Relaxed structures from a DFT study of these cases:
- C on O's site with added H near the interface of amorphous HfO2 on amorphous In3GaZn2O8
- C on O's site near the interface of amorphous HfO2 on amorphous In3GaZn2O8

They can include metastable forms and reference structures, such as a clean host or a free molecule. Learned potentials proposed many of the starting structures, and made any amorphous part.

A periodic cell (CGa10Hf40In30O159Zn20, charge +4), relaxed in r2SCAN:
260
Lattice="11 0 0 0 11 0 0 0 26.6804" pbc="T T T"
In 1.729 9.236 0.256
O 4.363 5.733 0.353
O 5.088 10.983 0.514
Ga 0.842 4.069 0.74
O 3.47 8.248 0.753
In 9.638 1.814 0.927
O 10.511 5.379 0.917
Zn 5.053 1.847 1.054
O 0.417 7.766 1.157
O 7.002 5.289 1.441
Zn 6.918 7.378 1.428
O 7.413 9.632 1.496
O 8.86 7.325 1.682
In 9.618 9.376 1.774
In 1.891 0.933 1.949
O 0.595 2.601 1.924
O 0.7 10.2 1.903
O 1.953 5.045 1.972
In 4.873 9.485 1.957
In 3.651 6.507 2.12
Zn 7.204 0.409 2.229
In 8.882 5.212 2.318
O 9.233 0.39 2.444
O 3.577 2.126 2.419
Zn 5.866 4.098 2.385
Ga 0.729 6.421 2.42
O 6.395 2.252 2.49
O 9.152 3.165 2.783
O 5.392 7.589 2.783
O 3.131 10.392 2.941
Zn 3.008 3.778 3.224
O 2.105 7.28 3.379
O 4.593 4.996 3.495
O 5.776 10.681 3.561
O 10.513 5.83 3.673
In 1.544 9.218 3.665
Zn 4.239 0.846 3.825
Zn 7.712 2.421 3.897
O 10.281 9.065 3.904
In -0.001 3.361 3.966
O 0.698 1.249 4.266
O 7.901 5.569 4.272
In 9.951 0.115 4.435
In 5.801 6.515 4.623
In 9.227 7.342 4.568
O 1.865 3.897 4.755
O 7.997 0.644 4.858
O 7.284 8.023 4.967
In 6.63 9.885 5.298
O 3.525 1.252 5.537
O 7.045 3.083 5.641
O 9.798 3.593 5.684
O 3.907 6.909 5.746
O 1.848 9.385 5.77
Ga 8.117 4.597 5.861
In 2.652 5.249 6.081
In 1.564 0.936 6.174
O 6.341 5.473 6.411
O 9.923 7.729 6.508
Ga 3.332 8.474 6.518
O 4.802 9.636 6.477
O 10.592 10.992 6.494
In 7.69 1.384 6.785
Zn 5.493 3.553 6.818
Ga 4.322 0.369 6.943
Zn 0.204 9.111 6.862
O 7.53 10.321 7.19
O 5.658 1.513 7.392
O 3.82 4.209 7.439
O 1.054 5.459 7.373
In 10.725 3.881 7.58
O 8.796 5.103 7.61
O 0.857 2.117 7.879
Ga 9.167 6.908 7.912
O 2.815 0.227 7.984
Zn 6.073 6.375 7.989
O 8.938 2.189 8.182
O 2.792 8.051 8.25
In 10.318 0.578 8.538
O 7.569 7.47 8.707
Zn 1.477 6.652 8.83
O 0.389 9.701 8.79
O 6.195 3.688 8.893
In 7.166 9.567 9.054
Zn 2.209 1.824 9.247
O 10.47 6.973 9.251
Zn 5.713 1.757 9.355
In 8.153 3.788 9.38
In 4.209 4.451 9.481
In 2.427 9.732 9.506
O 5.271 6.337 9.734
O 10.186 4.215 9.801
O 9.056 10.109 9.767
O 3.982 2.418 9.912
O 5.787 10.955 9.944
O 2.587 5.666 10.2
Ga 10.492 8.753 10.232
O 10.468 1.307 10.499
O 2.268 0.441 10.732
Ga 9.887 5.916 10.783
O 1.303 8.151 10.781
O 7.599 2.084 10.853
In 6.989 6.863 10.993
O 1.68 3.046 11.141
O 8.109 5.131 11.138
In 3.719 7.178 11.056
O 6.762 8.872 11.111
O 3.786 9.18 11.088
O 9.21 7.627 11.289
In 9.004 0.3 11.508
Ga 5.369 10.005 11.463
In 10.687 3.088 11.592
In 3.401 2.031 11.877
Zn 0.861 0.41 12.002
C 7.234 2.389 12.067
O 4.054 4.105 12.133
O 10.657 9.79 12.077
In 2.042 4.848 12.151
O 10.882 5.24 12.186
O 6.255 1.735 12.549
O 5.329 6.805 12.47
In 1.221 8.35 12.838
Zn 7.996 3.984 13.028
O 10.594 1.536 13.094
O 2.599 6.667 13.104
In 9.029 8.675 13.122
O 8.018 10.603 13.124
Ga 4.916 5.196 13.327
O 5.188 10.171 13.359
O 2.518 1.016 13.458
O 1.173 3.901 13.932
O 6.384 4.362 13.937
O 10.63 7.489 13.868
Zn 5.798 8.173 13.882
O 7.592 7.596 14.018
Zn 3.362 10.44 14.339
Hf 6.425 0.53 14.406
O 9.19 4.504 14.387
Hf 10.92 5.569 14.409
O 2.248 8.834 14.57
Hf 1.126 2.042 14.762
Zn 9.779 0.668 14.853
O 4.222 5.374 15.047
O 5.156 1.996 15.146
O 0.503 10.952 15.307
Hf 3.101 7.083 15.365
O 8.074 0.424 15.526
Zn 8.173 6.726 15.601
O 4.867 8.134 15.553
O 10.407 2.412 15.696
O 1.429 5.986 15.779
Hf 5.743 3.972 15.856
O 5.724 10.745 16.106
O 2.412 2.405 16.218
O 9.92 5.955 16.218
O 3.054 10.766 16.248
O 7.435 2.833 16.372
Hf 9.219 3.883 16.486
O 6.877 5.498 16.468
Hf 1.33 9.762 16.737
Hf 4.282 1.221 16.888
O 7.634 8.004 17.039
O 2.458 7.92 17.206
Hf 5.798 8.955 17.202
Hf 7.802 1.011 17.449
O 4.526 3.482 17.393
O 10.771 8.32 17.366
O 0.151 4.168 17.563
Hf 0.618 6.436 17.665
O 9.499 10.757 17.702
Hf 2.055 3.376 17.933
O 9.245 2.176 18.247
O 8.625 4.71 18.226
O 5.913 1.319 18.292
Hf 7.062 6.064 18.422
O 5.272 7.412 18.385
Hf 9.033 8.864 18.358
O 4.484 9.945 18.505
O 7.206 10.094 18.491
O 1.291 10.716 18.479
O 3.339 1.875 18.68
O 2.175 5.26 18.69
O 0.894 2.202 19.124
Hf 10.502 0.621 19.274
O 5.97 4.838 19.383
Hf 3.62 8.196 19.435
Hf 5.221 3.025 19.483
Hf 10.083 3.749 19.462
O 10.68 5.92 19.499
O 8.344 7.255 19.512
O 1.513 7.769 19.729
O 10.03 9.528 19.999
Hf 2.505 0.709 20.141
Hf 5.887 10.722 20.056
O 6.84 2.442 20.479
O 4.521 1.068 20.738
O 9.826 2.003 20.711
O 8.713 4.549 20.733
Hf 1.541 5.83 20.657
O 3.638 6.599 20.668
O 2.716 9.747 20.761
O 5.065 9.046 20.894
O 0.632 0.224 21.023
O 0.502 4.043 21.044
O 4.275 3.704 21.154
Hf 9.298 6.389 21.175
Hf 0.701 9.103 21.217
O 7.329 10.656 21.379
O 2.298 1.957 21.746
O 0.121 7.012 21.874
Hf 7.508 3.482 21.987
Hf 0.312 2.18 22.115
O 8.016 7.631 22.109
Hf 4.413 5.507 22.242
O 6.427 5.197 22.399
O 2.273 5.659 22.546
Hf 3.903 9.137 22.627
Hf 4.159 2.167 22.683
Hf 8.2 9.543 22.688
O 1.965 8.579 22.841
O 10.217 9.409 22.801
O 4.2 0.037 23.121
O 8.884 5.397 23.098
O 6.207 2.362 23.243
O 8.921 2.627 23.274
O 4.814 7.375 23.284
O 4.047 4.062 23.641
O 0.597 0.685 23.729
O 0.46 3.274 23.833
Hf 7.27 6.59 23.822
Hf 1.367 6.871 23.851
O 7.276 8.652 24.29
O 8.624 10.927 24.269
O 3.229 1.84 24.575
Hf 9.734 4.212 24.553
Hf 7.532 1.706 24.683
Hf 10.514 10.251 24.699
O 6.14 0.192 24.922
O 10.943 5.913 24.922
O 3.747 9.191 24.872
O 5.764 5.794 25.009
O 2.812 6.299 25.077
Hf 4.137 0.115 25.265
Hf 1.19 1.893 25.273
O 0.584 8.497 25.255
O 8.064 3.501 25.505
O 8.411 6.26 25.528
Hf 3.869 4.312 25.615
Hf 4.498 7.373 25.609
Hf 7.276 9.888 26.089
O 10.863 0.557 26.213
O 10.614 3.116 26.203
O 9.289 9.134 26.239
O 2.188 3.491 26.304
Zn 6.782 4.689 26.301
O 5.31 3.154 26.373
Hf 10.048 7.1 26.366
O 2.399 0.299 26.517
O 6.04 8.283 26.586
O 7.923 0.952 26.655

A periodic cell (CGa10Hf40In30O159Zn20, charge +4), relaxed in r2SCAN:
260
Lattice="11 0 0 0 11 0 0 0 26.6804" pbc="T T T"
O 4.358 5.736 0.348
In 1.712 9.231 0.26
O 5.066 10.988 0.511
Ga 0.822 4.066 0.74
O 3.462 8.253 0.742
In 9.623 1.813 0.931
O 10.49 5.376 0.921
Zn 5.027 1.848 1.059
O 0.409 7.76 1.154
O 6.99 5.296 1.43
Zn 6.901 7.38 1.413
O 7.388 9.643 1.491
O 8.845 7.335 1.661
In 9.59 9.388 1.775
In 1.87 0.931 1.93
O 0.573 2.595 1.925
O 0.669 10.203 1.895
O 1.935 5.054 1.957
In 4.848 9.497 1.958
In 3.622 6.515 2.104
Zn 7.174 0.413 2.241
In 8.864 5.225 2.321
O 3.55 2.124 2.421
Zn 5.836 4.11 2.361
Ga 0.709 6.42 2.426
O 9.201 0.4 2.457
O 6.382 2.266 2.468
O 9.13 3.176 2.785
O 5.369 7.598 2.758
O 3.094 10.389 2.935
Zn 2.979 3.782 3.213
O 2.082 7.29 3.38
O 4.563 5.007 3.475
O 5.732 10.697 3.566
O 10.487 5.852 3.68
In 1.5 9.226 3.669
Zn 4.18 0.841 3.842
Zn 7.679 2.438 3.888
O 10.245 9.079 3.905
In 10.952 3.351 3.981
O 0.631 1.258 4.304
O 7.882 5.595 4.259
In 9.896 0.116 4.464
In 5.762 6.55 4.594
In 9.194 7.359 4.574
O 1.813 3.93 4.72
O 7.942 0.66 4.864
O 7.249 8.058 4.945
In 6.581 9.908 5.316
O 3.436 1.264 5.535
O 6.998 3.108 5.617
O 9.741 3.591 5.705
O 3.854 6.946 5.729
O 1.777 9.413 5.774
Ga 8.07 4.622 5.855
In 2.567 5.302 6.036
In 1.479 0.945 6.219
O 6.306 5.517 6.352
O 10.5 0.02 6.545
O 9.876 7.76 6.515
Ga 3.272 8.504 6.507
O 4.742 9.667 6.474
Zn 5.429 3.598 6.744
In 7.638 1.421 6.783
Ga 4.247 0.397 6.939
Zn 0.14 9.152 6.898
O 7.485 10.354 7.208
O 5.596 1.537 7.365
O 3.743 4.234 7.353
O 0.991 5.466 7.369
In 10.647 3.904 7.61
O 8.741 5.128 7.615
O 0.745 2.126 7.924
Zn 6.023 6.375 7.945
Ga 9.128 6.928 7.916
O 2.744 0.248 7.988
O 2.705 8.079 8.227
O 8.811 2.194 8.258
In 10.205 0.601 8.626
O 6.127 3.839 8.728
O 7.518 7.499 8.697
Zn 1.42 6.675 8.814
O 0.311 9.738 8.831
In 7.131 9.634 9.08
O 10.435 6.991 9.248
Zn 5.594 1.818 9.296
Zn 2.096 1.857 9.284
In 8.04 3.819 9.418
In 4.137 4.487 9.388
In 2.368 9.741 9.506
O 5.176 6.392 9.667
O 3.881 2.468 9.846
O 10.083 4.216 9.838
O 8.987 10.152 9.884
O 5.739 0.012 9.978
O 2.53 5.671 10.181
Ga 10.439 8.802 10.287
O 10.317 1.339 10.594
O 2.214 0.442 10.735
Ga 9.884 5.929 10.771
In 6.922 6.902 10.842
O 1.259 8.158 10.8
O 6.927 2.583 10.903
In 3.667 7.167 11.075
O 6.699 8.884 11.095
O 3.734 9.174 11.077
O 1.614 3 11.165
O 8.069 5.216 11.197
O 9.191 7.632 11.282
Ga 5.307 10.003 11.478
In 8.87 0.32 11.718
In 10.624 3.096 11.676
C 7.057 1.702 11.789
In 3.426 1.999 11.848
Zn 0.779 0.427 11.967
O 4.007 4.068 12.088
In 2.021 4.818 12.116
O 10.623 9.786 12.124
O 10.856 5.239 12.199
O 5.324 6.711 12.421
O 6.017 1.391 12.491
In 1.225 8.38 12.858
O 2.562 6.638 13.11
O 10.59 1.514 13.168
Zn 7.948 5.101 13.221
In 9.038 8.524 13.163
Ga 4.942 5.072 13.267
O 7.975 10.284 13.325
O 5.172 9.983 13.389
O 2.572 0.991 13.461
O 6.42 4.165 13.809
O 1.207 3.868 13.924
O 7.654 7.128 13.879
O 10.672 7.459 13.912
Zn 5.873 8.011 13.851
Zn 3.389 10.397 14.326
Hf 6.436 0.382 14.408
O 9.293 4.451 14.403
Hf 0.011 5.537 14.442
O 2.281 8.787 14.595
Hf 1.182 2 14.746
Zn 9.833 0.629 14.983
O 4.288 5.32 14.988
O 5.239 1.935 15.148
Hf 3.16 7.032 15.347
O 0.556 10.907 15.318
O 8.079 0.529 15.532
O 4.954 8.036 15.54
Zn 8.268 6.714 15.688
O 10.5 2.385 15.756
Hf 5.807 3.916 15.815
O 1.512 5.924 15.822
O 5.729 10.671 16.11
O 2.468 2.396 16.206
O 10 5.94 16.244
O 3.092 10.748 16.24
O 6.893 5.491 16.437
O 7.477 2.861 16.453
Hf 9.285 3.851 16.491
Hf 1.391 9.723 16.74
Hf 4.314 1.209 16.871
O 7.692 8.049 16.957
O 2.524 7.886 17.208
Hf 5.821 8.913 17.203
O 4.612 3.449 17.365
O 10.816 8.305 17.371
Hf 7.82 1.02 17.471
O 0.181 4.154 17.593
Hf 0.674 6.429 17.695
O 9.515 10.748 17.689
Hf 2.068 3.354 17.925
O 8.661 4.698 18.218
O 5.925 1.275 18.29
O 9.284 2.159 18.264
Hf 9.063 8.853 18.349
Hf 7.077 6.009 18.416
O 5.318 7.37 18.393
O 4.504 9.899 18.507
O 7.226 10.056 18.494
O 1.323 10.694 18.476
O 3.369 1.871 18.671
O 2.217 5.222 18.711
O 0.926 2.174 19.125
Hf 10.531 0.604 19.268
O 6.004 4.804 19.403
Hf 3.649 8.162 19.435
Hf 5.239 2.992 19.477
Hf 10.106 3.735 19.474
O 10.706 5.906 19.505
O 8.354 7.234 19.475
O 1.537 7.738 19.711
O 10.052 9.509 19.99
Hf 5.902 10.688 20.05
Hf 2.529 0.689 20.128
O 6.869 2.412 20.457
O 4.541 1.047 20.727
O 9.854 1.981 20.714
O 8.728 4.539 20.73
Hf 1.562 5.805 20.669
O 3.656 6.571 20.676
O 2.735 9.721 20.752
O 5.085 9.019 20.9
O 0.658 0.2 21.019
O 0.524 4.023 21.046
O 4.308 3.683 21.158
Hf 9.308 6.383 21.166
Hf 0.723 9.084 21.211
O 7.348 10.648 21.367
O 2.316 1.94 21.733
O 0.134 7 21.869
Hf 7.509 3.466 21.971
Hf 0.334 2.158 22.115
O 8.02 7.625 22.087
Hf 4.428 5.488 22.254
O 6.441 5.185 22.399
O 2.282 5.646 22.556
Hf 3.913 9.125 22.625
Hf 4.167 2.151 22.683
Hf 8.214 9.533 22.675
O 1.974 8.565 22.837
O 10.231 9.4 22.792
O 4.204 0.027 23.115
O 8.902 5.407 23.088
O 6.212 2.347 23.228
O 8.918 2.626 23.263
O 4.824 7.364 23.283
O 4.051 4.045 23.646
O 0.606 0.675 23.725
O 0.459 3.263 23.829
Hf 7.276 6.587 23.815
Hf 1.365 6.863 23.853
O 7.289 8.646 24.276
O 8.628 10.922 24.254
Hf 9.731 4.21 24.546
O 3.225 1.828 24.573
Hf 7.536 1.699 24.672
Hf 10.514 10.245 24.695
O 6.136 0.189 24.919
O 10.946 5.904 24.929
O 3.749 9.183 24.86
O 5.767 5.789 25.002
O 2.811 6.291 25.075
Hf 4.131 0.105 25.262
Hf 1.184 1.889 25.274
O 0.58 8.491 25.251
O 8.056 3.498 25.489
O 8.411 6.252 25.517
Hf 3.856 4.31 25.618
Hf 4.5 7.367 25.601
Hf 7.276 9.887 26.08
O 10.853 0.558 26.206
O 10.603 3.114 26.2
O 9.286 9.137 26.236
O 2.179 3.481 26.311
Zn 6.777 4.682 26.294
O 5.296 3.161 26.384
Hf 10.039 7.098 26.368
O 2.386 0.288 26.51
O 7.924 0.949 26.64
O 6.04 8.284 26.565

A periodic cell (CGa10Hf40In30O159Zn20, charge +4), relaxed in r2SCAN:
260
Lattice="11 0 0 0 11 0 0 0 26.6804" pbc="T T T"
In 1.734 9.205 0.266
O 4.337 5.671 0.364
O 5.09 10.931 0.522
Ga 0.836 4.034 0.743
O 3.465 8.194 0.776
In 9.628 1.774 0.926
O 10.529 5.357 0.924
Zn 5.075 1.811 1.026
O 0.413 7.741 1.155
Zn 6.912 7.327 1.403
O 6.964 5.232 1.453
O 7.429 9.577 1.494
O 8.859 7.288 1.596
In 9.633 9.347 1.791
O 0.573 2.565 1.902
O 0.727 10.157 1.931
In 1.883 0.904 1.992
O 1.933 4.974 2.035
In 4.888 9.438 1.976
In 3.653 6.442 2.139
Zn 7.219 0.34 2.249
In 8.87 5.23 2.3
O 3.572 2.114 2.361
Ga 0.727 6.398 2.417
O 9.242 0.369 2.477
O 6.346 2.188 2.531
Zn 5.871 4.057 2.477
O 9.132 3.17 2.723
O 5.409 7.539 2.783
O 3.176 10.368 2.946
Zn 2.994 3.702 3.271
O 2.113 7.23 3.386
O 4.557 4.955 3.555
O 5.848 10.609 3.599
Zn 4.356 0.849 3.726
O 10.519 5.812 3.69
In 1.604 9.185 3.701
Zn 7.774 2.333 3.846
In 10.959 3.38 3.91
O 10.3 9.05 3.893
O 0.737 1.262 4.194
O 7.902 5.651 4.194
In 10.034 0.097 4.486
In 5.823 6.563 4.637
In 9.294 7.348 4.688
O 8.08 0.636 4.915
O 1.837 3.721 4.853
O 7.33 8.025 5.121
O 3.608 1.408 5.379
In 6.742 9.924 5.401
O 7.089 3.087 5.516
O 9.771 3.564 5.646
Ga 8.118 4.642 5.756
O 3.949 6.921 5.769
O 1.966 9.288 5.771
In 2.676 5.259 6.001
In 1.627 1.483 6.107
O 6.337 5.424 6.34
O 10.766 0.224 6.529
Zn 5.486 3.502 6.535
O 10.06 8.05 6.505
Ga 3.449 8.496 6.547
O 4.862 9.719 6.478
Ga 4.326 0.469 6.775
In 7.766 1.503 6.81
Zn 0.386 9.371 6.882
O 3.832 4.055 7.223
O 1.028 5.62 7.186
O 5.701 1.53 7.312
O 8.88 5.49 7.267
O 7.673 10.437 7.286
In 10.592 4.107 7.558
O 2.823 0.508 7.807
O 0.815 2.38 7.927
Zn 6.653 6.385 7.879
Ga 9.431 7.125 7.9
O 9.022 2.289 8.201
O 2.961 8.23 8.373
In 10.405 0.766 8.6
O 6.489 3.687 8.739
Zn 1.577 6.705 8.673
O 7.842 7.66 8.752
O 0.526 9.874 8.855
In 4.549 4.5 9.162
In 7.398 9.765 9.186
Zn 5.649 1.837 9.259
Zn 2.144 2.332 9.294
O 10.726 7.24 9.27
In 2.573 10.14 9.351
O 5.548 6.415 9.521
O 10.077 4.572 9.592
O 2.889 5.608 9.684
O 3.987 2.607 9.86
In 8.259 3.495 9.856
O 9.269 10.422 9.967
O 6.123 0.212 10.117
Ga 10.504 8.938 10.216
In 3.882 7.416 10.398
O 2.152 0.752 10.592
Ga 9.944 6.019 10.759
O 9.458 2.085 10.93
O 3.855 9.439 10.895
In 7.047 6.957 10.952
O 1.55 3.257 11.089
O 1.887 7.376 11.137
O 6.763 8.951 11.101
O 6.609 2.84 11.24
O 9.287 7.738 11.237
O 8.165 5.26 11.3
Ga 5.424 10.163 11.48
In 2.04 5.253 11.652
O 0.264 9.589 11.814
In 3.327 2.256 11.877
Zn 1.219 0.217 12.149
In 9.162 0.311 12.061
C 6.488 2.054 12.178
In 10.752 3.167 12.152
O 3.833 4.277 12.152
O 10.924 5.333 12.187
O 5.188 6.855 12.33
O 5.337 1.532 12.521
O 7.471 1.606 12.926
In 1.294 8.147 12.945
O 10.821 1.23 13.088
In 9.051 8.704 13.14
Ga 4.893 5.226 13.226
Zn 7.971 5.057 13.258
O 5.364 10.064 13.418
O 2.593 0.921 13.45
O 2.103 6.264 13.669
O 6.337 4.226 13.753
O 7.646 7.222 13.799
Zn 5.839 8.036 13.836
O 0.967 3.627 13.956
O 10.578 7.486 13.983
O 9.377 4.394 14.338
Zn 3.416 10.352 14.364
Hf 6.261 0.637 14.459
Hf 0.18 5.543 14.459
O 2.411 8.71 14.599
Hf 1.073 1.808 14.814
O 4.354 5.368 15.028
O 4.998 2.012 15.163
O 7.998 0.172 15.354
Hf 3.114 6.924 15.443
O 0.606 10.718 15.354
O 4.92 8.079 15.528
Zn 9.834 0.21 15.565
Zn 8.325 6.749 15.588
O 10.34 2.148 15.781
Hf 5.75 3.936 15.775
O 1.544 5.73 16.064
O 7.41 2.659 16.221
O 9.994 5.888 16.23
O 2.367 2.338 16.252
O 6.997 5.397 16.345
O 3.102 10.721 16.275
O 5.744 10.846 16.259
Hf 9.215 3.773 16.39
Hf 1.46 9.627 16.832
O 7.63 7.981 16.946
Hf 4.234 1.249 16.951
Hf 5.761 8.915 17.179
O 2.534 7.855 17.293
Hf 7.671 0.883 17.369
O 4.629 3.439 17.371
O 10.785 8.25 17.396
O 0.027 4.019 17.588
O 9.476 10.669 17.563
Hf 0.55 6.352 17.75
Hf 1.918 3.308 17.944
O 8.555 4.553 18.156
O 9.085 1.998 18.314
Hf 7.057 5.975 18.342
Hf 9.007 8.782 18.327
O 5.887 1.286 18.366
O 5.283 7.357 18.355
O 4.461 9.87 18.527
O 7.197 10.022 18.496
O 1.269 10.643 18.507
O 3.29 1.905 18.726
O 2.096 5.135 18.771
O 0.802 2.095 19.128
Hf 10.414 0.536 19.284
O 5.946 4.837 19.374
O 8.32 7.166 19.442
Hf 3.6 8.109 19.438
Hf 5.199 3.024 19.5
Hf 9.955 3.628 19.462
O 10.602 5.81 19.517
O 1.454 7.673 19.734
O 9.968 9.491 19.962
Hf 5.842 10.666 20.064
Hf 2.455 0.655 20.151
O 6.772 2.443 20.542
O 9.757 1.904 20.733
O 8.615 4.494 20.701
Hf 1.473 5.732 20.697
O 3.593 6.524 20.671
O 4.469 0.995 20.752
O 2.673 9.675 20.751
O 5.03 8.98 20.91
O 0.583 0.151 21.024
O 0.405 3.956 21.058
O 4.228 3.665 21.166
Hf 9.24 6.314 21.172
Hf 0.664 9.032 21.213
O 7.292 10.608 21.38
O 2.248 1.899 21.752
O 0.06 6.947 21.874
Hf 7.467 3.457 22.042
Hf 0.254 2.109 22.128
O 7.982 7.583 22.092
Hf 4.369 5.463 22.257
O 6.379 5.166 22.42
O 2.225 5.597 22.567
Hf 3.861 9.089 22.629
Hf 4.122 2.115 22.683
Hf 8.165 9.498 22.689
O 1.918 8.524 22.831
O 10.182 9.361 22.792
O 8.835 5.32 23.079
O 4.168 10.983 23.133
O 6.167 2.321 23.274
O 8.898 2.57 23.293
O 4.758 7.331 23.298
O 4.009 4.014 23.645
O 0.577 0.631 23.737
O 0.435 3.216 23.835
Hf 7.242 6.547 23.832
Hf 1.341 6.826 23.873
O 7.25 8.601 24.288
O 8.596 10.88 24.274
O 3.204 1.79 24.577
Hf 9.717 4.161 24.56
Hf 7.499 1.663 24.704
Hf 10.489 10.202 24.701
O 6.118 0.138 24.927
O 10.914 5.865 24.914
O 3.7 9.145 24.89
O 5.741 5.757 25.024
O 2.783 6.253 25.094
Hf 4.115 0.067 25.274
Hf 1.17 1.845 25.281
O 0.569 8.453 25.26
O 8.044 3.463 25.512
O 8.399 6.219 25.513
Hf 3.857 4.256 25.617
Hf 4.466 7.329 25.626
Hf 7.263 9.844 26.094
O 10.841 0.509 26.216
O 10.595 3.08 26.201
O 9.279 9.104 26.232
O 5.315 3.08 26.316
O 2.171 3.453 26.302
Zn 6.752 4.634 26.317
Hf 10.031 7.077 26.363
O 2.385 0.263 26.526
O 6.02 8.244 26.586
O 7.899 0.912 26.672
